Simulation summary

| Crystal | Space group | System | Theory | Remark | Result |
|---|---|---|---|---|---|
| HfO₂ | Pca2₁ | Ti-on-Hf substitution (Ti_Hf), charge -1, spin 1/2, about C1 symmetry, nucleus: Ti with 7 O at 2.03 to 2.39 Å, part of the defect and with the most spin | PBEsol on HSE06 geometries | not checked against measurements; the electron may be partly the host's own | ⁴⁷Ti quadrupolar coupling constant 51.3 MHz |
| a-Y₂Si₂O₇ | - | one N2 molecule, site of lowest insertion energy in one supercell, nearest atom of the unperturbed glass 2.47 Å from its center, tightest contact N–O 2.54 Å | r²SCAN+rVV10 | not checked against measurements; a learned potential made the glass | energy of solution from the gas phase (negative if energetically favourable) 0.25 eV; zero-point vibrational energy (ZPVE) correction to the solution energy 0.06 eV |
| amorphous Al2O3 with 7.2 OH per nm² | - | band of the O-H stretch of OH bonded to two Al (the higher in wavenumber of 2 such; one mode per cell), 1.1 nm² cell | r²SCAN+rVV10 | one small patch, and a learned potential made the glass | d_avg of the bonds involved in the stretching mode 0.957 Å; Cartesian force constant of the bonded pair projected onto the bond axis 51.2 eV/Å² |
| Si adatom on Au(100) | - | - | RPBE | not checked against measurements | adatom binding energy relative to the free atom (negative = bound) -4.496 eV |
| baddeleyite (ZrO₂) | - | O–Si defect pair (Oᵢ–Si_Zr), charge +1, spin 1/2, about C1 symmetry, nucleus: Zr with 7 O at 2.06 to 2.25 Å, 3.01 Å from the atom with the most spin | r²SCAN on HSE06 geometries | the sign means little, as η is near 1 | C_Q(⁹¹Zr) -23.9 MHz |
| 4H-SiC | P6₃mc | P–P defect pair (P_Si–P_C), 4H polytype, charge +1, spin 1/2, on the hexagonal site of C and the quasi-cubic site of Si, about Cs symmetry, nucleus: P with 3 Si at 2.15 to 2.17 Å and 1 P at 2.20 Å, part of the defect, 2.2 Å from the atom with the most spin | r²SCAN on HSE06 geometries | this charge is never the stable one | net spin within the atom's Voronoi cell 0.082 electrons |
| AlH(CH₃)₂ adsorbed on (110)-oriented, Al/Rh-terminated RhAl after prior adsorption of 3.0 PF₃ per nm² | - | 1.01 nm² of surface per periodic cell | rev-vdW-DF2 | this method missed its lab check on clean surfaces | E_ads (negative if bound) -2.18 eV |
| H diffusion along the Σ13 (31-40)[0001] symmetric tilt grain boundary in hcp Ru | - | - | PBEsol | the same calculation in r2SCAN missed its lab check | interstitial H E_m ∥ [0001] 0.24 eV; interstitial H E_m ∥ [5-720] 0.86 eV |
| beta-Ga₂O₃ | - | vacancy–Hf defect pair (v_Ga–Hf_Ga), global-minimum configuration found for each charge state | r2SCAN | not checked against measurements | lowest eigenvalue of the elastic dipole tensor in charge state -2, with the Fermi level at the VBM (positive for lattice expansion) 1.6 eV; middle principal elastic dipole moment at charge -2, Fermi level at VBM (sign convention: positive expands the crystal) 8.6 eV; largest eigenvalue of the defect force-dipole tensor at charge -2, with the Fermi level at the valence band edge (positive when the defect expands the lattice) 18.1 eV |
| gas-phase dissociative electron attachment e⁻ + TeH(NHtBu) → Te(NHtBu) + H⁻ | - | - | ωB97M-V//ωB97X-D3(BJ) | not checked against measurements | thermochemical threshold at 0 K 1.77 eV |
| SiO2 on Si(001) (model 3) | - | Si atom (bonded to 1 O at 1.64 Å, 1 N at 1.71 Å and 2 Si at 2.29 to 2.34 Å; bonded to the added N; 2.5 Å into the Si from the interface) at a regular Si-Si bond with added NH (charge 0; 1.2 Å into the Si from the interface) in a stack | HSE06 | one small model of the interface | ground-state IAO charge of Si 0.94 e |
| near-interface O vacancy complexed with 2 H atoms at HfO₂/Si(001) | - | a-HfO₂, 6.5 Å from interface 1 = upper Si(001) surface in contact with HfO₂ | HISS | one site in one model; a lower structure may be missing; not checked against measurements | binding energy of 2 H relative to free atoms (positive = bound), in charge state +2 before and after 5.57 eV; binding energy vs. 2 free H atoms (bound if > 0), Fermi energy at the valence-band maximum of Si 5.57 eV; E_bind (positive = bound) referenced to 2 H atoms in vacuum, E_F = (E_VBM + E_CBM)/2 of Si 5.57 eV |
| Hf-doped GaN (P63mc, 2.78% of Ga sites substituted, 1.2×10²¹ cm⁻³) | - | periodic dopants in charge state q = 0, undoped lattice parameters from r2SCAN, w/o SOC | r2SCAN | not checked against measurements | electron–dopant coupling strength (RMS matrix element × cell volume, Δk = 0.61 Å⁻¹, 1.21 eV from the CB edge) 15 eV Å³ |
| amorphous In-Ga-Zn oxide (In:Ga:Zn = 3:1:1) | - | O atom (bonded to 4 In; 3.10 Å from the defect) at an O vacancy holding one H (charge -1; as H on metal; the missing O was bonded to 3 In and 1 Ga; nearest metals Ga at 1.6 Å, In at 1.8 Å, In at 2.3 Å, In at 2.7 Å and In at 3.4 Å) | LAK on r²SCAN geometries | such values missed their lab check; a learned potential made the glass; metals trap two of the electrons, and in HSE06 such forms are almost never as stable as charge +1 | ¹⁷O quadrupole coupling constant (C_Q) 1.88 MHz |
| clean GaSb(110) surface | - | etch step CH3Cl(g) → CH3 (on 1 Sb) + Cl (on 1 Ga) (CH3Cl breaking its C-Cl bond), computational cell spanning 1.58 nm² in the surface plane | transition-state theory on HSE06-D3(BJ)//r²SCAN+rVV10 | not checked against measurements | log10 of the reaction rate per free site in s⁻¹ from the gas phase at 1 Torr and 25 °C 0.3; log10 of the reaction rate per free site in s⁻¹ from the gas phase at 1 Torr and 250 °C 1.1; log10 of the reaction rate per free site in s⁻¹ from the gas phase at 1 Torr and 600 °C 1.7; base-10 logarithm of the first-order rate constant in s⁻¹ for reaction of the adsorbed reactant at 25 °C 1.6; base-10 logarithm of the first-order rate constant in s⁻¹ for reaction of the adsorbed reactant at 250 °C 5.9; base-10 logarithm of the first-order rate constant in s⁻¹ for reaction of the adsorbed reactant at 600 °C 8.2 |
| diamond cubic Si | - | O–Al defect pair (Oᵢ–Al_Si), total magnetic moment 1 μB for q = 0 and 0 μB for q = -1 | DD-r²SCAN | one charge is never the lowest (negative U) | trap level E_t − E_v (0/-) 0.20 eV; trap depth E_c − E_t (0/-) 0.95 eV |
| α-cristobalite SiO₂(101) surface with 4.9 single silanol groups per nm² | - | Ga atom (bonded to 3 C, and to O of the surface) of intact adsorbed Ga(tBu)3, θ = 0.61 nm⁻² | r²SCAN on r²SCAN+rVV10 geometries | - | ground-state Bader charge of Ga 1.25 e; final-state Bader charge of Ga, including the core-hole charge 1.46 e; screening electrons gained by the adsorbate with the core hole (Bader count, which overstates charge transfer) 0.09 |
| lanthanum on titanium's site in a stack of monoclinic HfO₂(010) sandwiched between TiN(001) electrodes with 7.5 more oxygen atoms per nm² | - | site in the electrode's interface layer (interface 1), CN(N) = 5, CN(O) = 1, 9.4×10¹³ cm⁻² | HSE06 | one site in one model | Bader charge of the La atom 2.01 e |
| HBr-mediated Ga–Sb bond scission in the GaSb model cluster Ga(OH)₂(H₂O)-SbH₂ in water | - | 3 additional explicit water molecules, 1 M preassociated etchant, incoming ligand binds to the metal first | PBE0-D3(BJ)/SMD//B3LYP-D4 | this method missed its lab check; includes the metal's uptake of water; the metal may hold too few waters | free energy of the pre-reaction complex with respect to the isolated reactants at 25 °C -34.3 kJ mol⁻¹; ΔG of TS1 for Ga-Br bond formation at 25 °C with respect to the separate reactants -10.6 kJ mol⁻¹; Gibbs free energy at 25 °C of intermediate Int1 (after the metal binds a new ligand other than water, before bond cleavage) referenced to the infinitely separated reactants -54.8 kJ mol⁻¹; Gibbs free energy of the second transition state (H transfer) relative to the separated reactants at 25 °C 45.4 kJ mol⁻¹; relative Gibbs energy ΔG of INT2 (bond uncleaved, incoming non-water group bound to the metal, 25 °C, separated reactants as zero) 19.4 kJ mol⁻¹; free energy of the third transition state (Ga-Sb bond breaking) with respect to the isolated reactants at 25 °C 32.4 kJ mol⁻¹ |
| dissociation of adsorbed AlClI₃ into AlClI₂* and I* on Al-terminated NiAl(100) | - | - | RPBE//rev-vdW-DF2 | this method puts whole depositions too far uphill; an adsorbate has partly split | Δ_rE for separately adsorbed species -0.47 eV |
| ScAl | Pm-3m | vacancy-mediated migration of Ca, initial configuration Ca on Al site plus V(Al), ground-state pair has Ca shifted to the Sc site | r2SCAN | - | Bader charge on Ca in the most stable configuration 1.16 e; m_Ca, lowest-energy state 0.04 μ_B; relaxation volume in the lowest-energy state 18.9 Å3; minimum Ca-Al distance in the ground state 2.95 Å; minimum Ca-Sc distance in the ground state 3.18 Å |
| a-InGaZnO (In:Ga:Zn = 1:2:1) | - | O atom (bonded to 2 In, 1 Ga and 1 Zn; 2.73 Å from the defect) at an O vacancy (charge 0; the missing O was bonded to 1 In and 2 Ga; nearest metals Ga at 1.5 Å, Ga at 1.6 Å, In at 2.3 Å, Zn at 2.9 Å and Zn at 2.9 Å) | LAK on r²SCAN geometries | such values missed their lab check; a learned potential made the glass | ¹⁷O quadrupole coupling constant (C_Q) 2.40 MHz |
| aqueous cleavage of the Si-Si bond of Si(OH)3-SiH2CH3 (a cluster model of carbon-doped silicon) by F⁻ | - | with 3 extra explicit water molecules and 1 M etchant, via an associative route | ωB97M-V/SMD//B3LYP-D4 | this method missed its lab check | gas-phase electronic contribution to the activation free energy at 25 °C -98.9 kJ mol⁻¹; continuum solvation component of the Gibbs free energy barrier at 25 °C 100.5 kJ mol⁻¹; ZPE contribution to ΔG‡ at 25 °C 12.1 kJ mol⁻¹; thermal contribution to the activation enthalpy (excluding zero-point energy) at 25 °C -4.7 kJ mol⁻¹; entropic component of the activation free energy (−TΔS, 25 °C) 64.9 kJ mol⁻¹ |
| β-Si₃N₄ (0001) slab with 6.0 surface NH₂ and 6.0 surface NH per square nanometer | - | etch step (*N)2SiF2 + HCl(g) → (*N)SiClF2 + *NH (HCl breaking the Si-N back bond; once the site has reacted with 1 HF; the site also has a dative bond to *NH2), simulation cell with a 1.50 nm² cross-section parallel to the surface | RPBE//r²SCAN+rVV10 | not checked against measurements | E(product) − E(separated reactants) 0.71 eV |
| gas-phase silylation Rh(MeCp)(chd) + SiH4 → Rh(SiH3)(chd) + MeCpH | - | MeCpH: 1-methylcyclopentadiene, chd: 1,3-cyclohexadiene | ωB97X-D3(BJ) | - | Rh–C bond distance (reacting bond, first reactant) 2.20 Å; first-reactant Mayer bond order for the Rh–C bond that undergoes reaction 1.85; Rh partial charge in the first reactant (Hirshfeld scheme) 0.33 e; reacting H-Si bond distance in reactant 2 1.48 Å; MBO of the reacting H–Si bond in reactant 2 0.96 |
| zincblende SiGe | F-43m | P–B defect pair (P_Si–B_Ge), an ordered alloy, charge 0, C3v symmetry, local vibrational mode: the 2nd highest of 5 | PBEsol at r²SCAN's lattice | - | ω_harm (64-site cell, 1 k-point) 546 cm^-1 |
| polar o-HfO₂ with 12.5% of the cations replaced by La, placed by filling adjacent cation planes normal to its b axis in turn, and 3.12% of the O sites vacant for compensation | - | Hf₂₈La₄O₆₂ cell at its equilibrium lattice parameters | r²SCAN+rVV10 | not checked against measurements | a-axis length 5.272 Å; b-axis length 5.109 Å; cell length c 5.123 Å |
| hexagonal La₂O₃ | - | Zr-on-La substitution (Zr_La), charge -1, atom: O with 5 La at 2.48 to 2.81 Å, 3.4 Å from the defect | r2SCAN | - | ground-state Bader charge of O -1.42 e; Bader charge difference Δq of O (defective minus pristine crystal) 0.02 e |
| one Cd atom on free-standing monolayer 1H-MoTe2 with one Mo vacancy | - | at the transition state for passing through | r²SCAN+rVV10 | - | normal distance to the central plane of the 2D layer 3.57 Å; Bader charge on the Cd atom 0.33 e; m_Hirshfeld(Cd) 0.00 μ_B; total spin moment M_tot 2 μ_B; shortest Cd-Te distance 2.82 Å; ΔE_def(sheet) 0.66 eV |
| a-InGaZnO₄ | - | reaction In-O + NH3 → In-NH2 + H-O of one molecule with one In-O bond, reaction product at a typical 2.14 Å bond, attacked In 6-fold coordinated by O, leaving O bound to 1 Ga and 2 In at 120° and 131° to the bond | r²SCAN+rVV10 | a learned potential made the glass; other bonds change too | distance between the attacked In and the leaving O 3.11 Å; distance of the molecule's nitrogen atom from the attacked indium atom 2.17 Å; internuclear distance r from the transferred H to the N of the attacking molecule 2.47 Å; distance of the transferred hydrogen atom from the leaving oxygen atom 0.98 Å |
| bare GaN(10-10) | - | C atom (bonded to H, 2 C and Ru; C-C 1.42 to 1.52 Å, C-Ru 2.23 Å; one of 2 alike) of intact adsorbed RuCp2, coverage 1.01 per nm² | PBEsol ΔSCF on r²SCAN+rVV10 geometries | not checked against measurements; partly dissociated, with a bond stretched by over 18% | core-level C 1s binding-energy shift (relative to C bonded to H, 2 C and Ru in gaseous RuCp2) -1.20 eV |
| Mn adatom at a close-packed Ag(100) step | - | - | transition-state theory on RPBE with r²SCAN+rVV10's prefactor | the same calculation in r2SCAN+rVV10 missed its lab check on barriers; the prefactor is assumed, and may be tenfold off | step-down rate per path via exchange with a step-edge atom at 25 °C 3.7e+08 s⁻¹; step-down rate per path via exchange with a step-edge atom at 100 °C 2.3e+09 s⁻¹; step-down rate per path via exchange with a step-edge atom at 250 °C 1.9e+10 s⁻¹; step-down rate per path via exchange with a step-edge atom at 400 °C 6e+10 s⁻¹ |